Simulation summary

r²SCAN predicts that AgMg₅La₆ in #65 has an interband contribution to ε_2 at 0.5 eV of 44, an interband contribution to ε_2 at 0.75 eV of 32, an interband contribution to ε_2 at 1 eV of 31, an interband contribution to ε_2 at 1.25 eV of 33, an interband contribution to ε_2 at 1.5 eV of 27 and an interband contribution to ε_2 at 2 eV of 15. r²SCAN gives BiPt₉Y₂ in #123 an interband contribution to ε_2 at 0.5 eV of 34, an interband contribution to ε_2 at 0.75 eV of 45, an interband contribution to ε_2 at 1 eV of 35, an interband contribution to ε_2 at 1.25 eV of 31, an interband contribution to ε_2 at 1.5 eV of 28 and an interband contribution to ε_2 at 2 eV of 26. r²SCAN gives SnZrLa in #129 an interband contribution to ε_2 at 0.5 eV of 17, an interband contribution to ε_2 at 0.75 eV of 18, an interband contribution to ε_2 at 1 eV of 17, an interband contribution to ε_2 at 1.25 eV of 19, an interband contribution to ε_2 at 1.5 eV of 16 and an interband contribution to ε_2 at 2 eV of 19. r2SCAN+rVV10 gives Bi₄PtPdSr₂ in #38 an interband contribution to ε_2 at 0.5 eV of 62, an interband contribution to ε_2 at 0.75 eV of 42, an interband contribution to ε_2 at 1 eV of 25, an interband contribution to ε_2 at 1.25 eV of 21, an interband contribution to ε_2 at 1.5 eV of 15 and an interband contribution to ε_2 at 2 eV of 12.